We ran HSE06 on beta-cristobalite SiO2 (space group I-42d) and found that its calculated largest energy gap near the Fermi level is 7.596 eV and its calculated occupied-unoccupied gap is 7.596 eV. Measurements on SiO2 (quartz, P3121) find a band gap of 9.0 eV (approximate).

We ran r²SCAN+rVV10 on the (100) facet of Pt8PdCu2 (space group C2/m) (13.4 Å thick) and found that its surface energy is 2.41 J m-2.

We ran rMS-RPBEl on a neutral niobium vacancy defect (site 1 of 2) in Nb3WMo4 (space group P4/mmm) (32-atom supercell) and found that its electronic density of states near the Fermi level (within about 0.4 eV) is 0.689 states/eV per atom.

We ran HSE06 on the (100) surface of FeCoNi3 (space group I4mm) (4.9 Å film) and found that its calculated E_gap is 0.00 eV.

When a neutral chlorine vacancy defect in Cs2HfF4Cl2 (space group C2/m) (36-atom supercell) is calculated with GW (G0W0 from r²SCAN), the calculated largest energy gap near the Fermi level is 4.537 eV and the calculated occupied-unoccupied gap is 3.355 eV.

When the (010) facet of In2F3 (space group C2/m) (8.6 Å thick) is calculated with EV93, the EA is 3.08 eV.

When the (110) facet of InAlAsSb (space group Pmn2_1) (7.5 Å thick) is calculated with N12-SX, the calculated lowest direct band-gap energy E_dir is 1.859 eV.

When CsRbMgI4 (space group I4mm) is calculated with vdW-DF2, the Hill-averaged shear modulus GH is 4.68 GPa, the Hill-averaged Young's modulus is 12.59 GPa, the Poisson's ratio (Hill) is 0.346, the speed of sound (longitudinal, polycrystalline) is 2.306 km/s, the speed of sound (shear waves, polycrystal) is 1.120 km/s and the Debye temperature derived from elastic moduli is 103.3 K.